Simulation summary

Formula & Case & Theory & Remark & Result \\
\hline
Si dangling-bond defect of the Si_2O≡Si type near the interface of HfO$_2$ on Si(001) & 0.4 Å into the Si from interface 1, the upper (001) face of Si against HfO2, total charge 0, reaction: Si-H + NH3 → Si-NH2 + H2 & HSE06 & one path at one site in one model; not checked against measurements & forward barrier height 1.45 eV \\
regular Sn-O bond near the interface of amorphous SiO2 on rutile SnO2(101) & 0.8 Å into the rutile SnO2 from interface 1, total charge 0, reaction: Sn-O + H2 → Sn-H + H-O & HISS & one path at one site in one model; the bonds that change differ from those named; not checked against measurements & forward barrier height 0.81 eV; reverse activation energy 1.73 eV; energy change of the reaction (products minus reactants) -0.92 eV \\
an O dangling bond (backed by one Al) near the interface of amorphous Al2O3 on monolayer MoS2 & 0.9 Å into the amorphous Al2O3 from interface 2, total charge 0, reaction: O-H → bare O + H on a nearby anion & HSE06+D3(BJ) & one path at one site in one model; a route with other bond changes is lower; not checked against measurements & forward barrier height 3.67 eV \\
a Si dangling bond (backed by three Si) near the interface of HfSiO4 on Si(001) & 0.5 Å into the Si from interface 2, the lower (001) face of Si against HfSiO4, total charge -1, reaction: Si-H → H in one of that atom's back bonds & HISS & one path at one site in one model; a carrier stays in the bands, so the reacting atoms have another charge; the same calculation in HSE06 missed its lab check & forward barrier height 1.83 eV; reverse activation energy 0.21 eV; energy change of the reaction (products minus reactants) 1.63 eV \\